Computed values

| compound | space group | theory | remark | result |
|---|---|---|---|---|
| Al3As2Bi | Imm2 | N12 | - | shear modulus (Hill average) 35.27 GPa; Young's modulus (Hill average) 88.88 GPa; Poisson's ratio (Hill average) 0.260; longitudinal speed of sound in a polycrystal 4.733 km/s; transverse speed of sound in a polycrystal 2.695 km/s |
| RuSbAs | Pmn21 | PET-OMat-S (machine-learned potential) | - | shear modulus (Hill average) 77.95 GPa; Young's modulus (Hill average) 193.9 GPa; Poisson's ratio (Hill average) 0.244; longitudinal speed of sound in a polycrystal 5.210 km/s; transverse speed of sound in a polycrystal 3.033 km/s; elastic Debye temperature 372.5 K |
| zirconium titanium vanadium nitride ZrTiVN₃ | Imm2 | MACE-MPA-0 (machine-learned potential) | - | shear modulus (Hill average) 95.76 GPa; Young's modulus (Hill average) 253.1 GPa; Poisson's ratio (Hill average) 0.321; longitudinal speed of sound in a polycrystal 7.627 km/s; transverse speed of sound in a polycrystal 3.914 km/s; elastic Debye temperature 600.4 K |
| intermetallic ErMnIr₄ | F-43m | PET-OMat-S (machine-learned potential) | not the ground state | shear modulus (Hill average) 50.88 GPa; Young's modulus (Hill average) 140.0 GPa; elastic constant C11 228.2 GPa; elastic constant C12 167.8 GPa; elastic constant C44 72.12 GPa; Poisson's ratio (Hill average) 0.376 |
| SrScGa | P4/nmm | PET-OMAD-S (machine-learned potential) | - | shear modulus (Hill average) 19.74 GPa; Young's modulus (Hill average) 50.38 GPa; elastic constant C11 74.94 GPa; elastic constant C12 9.35 GPa; elastic constant C13 28.07 GPa; elastic constant C33 56.93 GPa |
| Pb5SSe2Te2 | R3m | PET-OMAD-S (machine-learned potential) | - | shear modulus (Hill average) 21.65 GPa; Young's modulus (Hill average) 56.14 GPa; elastic constant C11 74.57 GPa; elastic constant C12 24.16 GPa; elastic constant C13 39.20 GPa; elastic constant C33 59.00 GPa |
| W2CuPd3 | Pmm2 | PET-MAD-S 1.6 (machine-learned potential) | - | shear modulus (Hill average) 94.66 GPa; Young's modulus (Hill average) 248.9 GPa; Poisson's ratio (Hill average) 0.315; longitudinal speed of sound in a polycrystal 4.944 km/s; transverse speed of sound in a polycrystal 2.569 km/s; elastic Debye temperature 351.2 K |
| Zr4Ti4Si3Ge | I4mm | PET-OMAD-S (machine-learned potential) | - | shear modulus (Hill average) 58.01 GPa; Young's modulus (Hill average) 150.2 GPa; highest zone-centre vibration of the computed cell 341.0 cm⁻¹; energy of mixing from ZrTiSi and ZrTiGe in the P4/nmm structure 0.064 meV/atom; Poisson's ratio (Hill average) 0.295; longitudinal speed of sound in a polycrystal 5.914 km/s |
| ordered Ta₀.₅Nb₀.₅W | Pm | PET-OMAD-S (machine-learned potential) | - | shear modulus (Hill average) 67.77 GPa; Young's modulus (Hill average) 184.6 GPa; Poisson's ratio (Hill average) 0.362; longitudinal speed of sound in a polycrystal 4.413 km/s; transverse speed of sound in a polycrystal 2.051 km/s; elastic Debye temperature 269.9 K |
| intermetallic Hf₂ZrZn₃Al₆ | C2/m | PET-MAD-S 1.6 (machine-learned potential) | - | shear modulus (Hill average) 74.68 GPa; Young's modulus (Hill average) 179.7 GPa; highest zone-centre vibration of the computed cell 358.6 cm⁻¹; energy of mixing from HfZnAl2 and ZrZnAl2 in the P4/mmm structure -0.859 meV/atom; Poisson's ratio (Hill average) 0.203; longitudinal speed of sound in a polycrystal 5.426 km/s |
| HfSH₂ | R3m | PBEsol | - | shear modulus (Hill average) 86.47 GPa; Young's modulus (Hill average) 212.9 GPa; elastic constant C11 268.3 GPa; elastic constant C12 81.63 GPa; elastic constant C13 47.11 GPa; elastic constant C33 299.1 GPa |
| NbCu₃Se₂Te₂ | Cmm2 | r2SCAN | - | shear modulus (Hill average) 23.66 GPa; Young's modulus (Hill average) 58.46 GPa; Poisson's ratio (Hill average) 0.235; longitudinal speed of sound in a polycrystal 3.410 km/s; transverse speed of sound in a polycrystal 2.007 km/s |
| potassium sodium rhodium hydride K₂NaRhH₆ | P-3m1 | PBEsol | - | shear modulus (Hill average) 9.74 GPa; Young's modulus (Hill average) 23.83 GPa; elastic constant C11 32.13 GPa; elastic constant C12 8.73 GPa; elastic constant C13 -0.43 GPa; elastic constant C33 49.55 GPa |
| intermetallic Y₃PdCu₂ | P4/mmm | PET-MAD-S 1.6 (machine-learned potential) | - | shear modulus (Hill average) 32.23 GPa; Young's modulus (Hill average) 84.53 GPa; elastic constant C11 121.9 GPa; elastic constant C12 50.70 GPa; elastic constant C13 51.66 GPa; elastic constant C33 120.2 GPa |
| intermetallic MgSc₂Zr | P4mm | PET-MAD-S 1.6 (machine-learned potential) | - | shear modulus (Hill average) 24.48 GPa; Young's modulus (Hill average) 63.80 GPa; elastic constant C11 89.84 GPa; elastic constant C12 23.15 GPa; elastic constant C13 47.77 GPa; elastic constant C33 69.77 GPa |
| cesium magnesium cadmium phosphide CsMg₂Cd₂P₃ | P4mm | PET-OMat-S (machine-learned potential) | - | shear modulus (Hill average) 17.32 GPa; Young's modulus (Hill average) 43.48 GPa; elastic constant C11 79.88 GPa; elastic constant C12 16.41 GPa; elastic constant C13 11.34 GPa; elastic constant C33 42.27 GPa |
| Ba₄As₂HBr | R-3m | PBEsol | - | shear modulus (Hill average) 12.87 GPa; Young's modulus (Hill average) 31.73 GPa; elastic constant C11 52.75 GPa; elastic constant C12 18.01 GPa; elastic constant C13 17.03 GPa |
| MnNi2Al3 | P4/mmm | PET-OMat-S (machine-learned potential) | - | shear modulus (Hill average) 73.54 GPa; Young's modulus (Hill average) 190.3 GPa; elastic constant C11 233.7 GPa; elastic constant C12 104.4 GPa; elastic constant C13 133.9 GPa; elastic constant C33 176.1 GPa |
| hafnium thorium fluoride HfThF₈ | I-4m2 | PET-MAD-S 1.6 (machine-learned potential) | - | shear modulus (Hill average) 22.27 GPa; Young's modulus (Hill average) 60.37 GPa; elastic constant C11 194.2 GPa; elastic constant C12 67.34 GPa; elastic constant C13 50.10 GPa; elastic constant C33 52.87 GPa |
| intermetallic Mg₄CuAg₃Al₄ | P2/m | SevenNet-0 (machine-learned potential) | - | shear modulus (Hill average) 21.39 GPa; Young's modulus (Hill average) 58.33 GPa; highest zone-centre vibration of the computed cell 416.0 cm⁻¹; energy of mixing from MgCuAl and MgAgAl in the Imma structure 0.987 meV/atom; Poisson's ratio (Hill average) 0.363; longitudinal speed of sound in a polycrystal 4.669 km/s |
| calcium lanthanum selenide CaLa₂Se₄ | Fd-3m | PBEsol | - | shear modulus (Hill average) 9.58 GPa; Young's modulus (Hill average) 26.86 GPa; elastic constant C11 52.37 GPa; elastic constant C12 42.14 GPa; elastic constant C44 14.57 GPa |
| intermetallic TiNi₄ | I4/m | MACE-MPA-0 (machine-learned potential) | - | shear modulus (Hill average) 69.53 GPa; Young's modulus (Hill average) 183.6 GPa; elastic constant C11 240.7 GPa; elastic constant C12 127.6 GPa; elastic constant C13 138.2 GPa; elastic constant C33 242.3 GPa |
| titanium zirconium vanadium germanide Ti₄Zr₃VGe₄ | I-42m | PET-MAD-S 1.6 (machine-learned potential) | - | shear modulus (Hill average) 33.33 GPa; Young's modulus (Hill average) 91.00 GPa; highest zone-centre vibration of the computed cell 292.6 cm⁻¹; energy of mixing from TiVGe and TiZrGe in the P4/nmm structure 33.99 meV/atom; Poisson's ratio (Hill average) 0.365; longitudinal speed of sound in a polycrystal 4.985 km/s |
| intermetallic Sr₂CuIn₃ | Cm | PET-OMat-S (machine-learned potential) | - | shear modulus (Hill average) 18.25 GPa; Young's modulus (Hill average) 47.12 GPa; Poisson's ratio (Hill average) 0.291; longitudinal speed of sound in a polycrystal 3.280 km/s; transverse speed of sound in a polycrystal 1.781 km/s; elastic Debye temperature 194.7 K |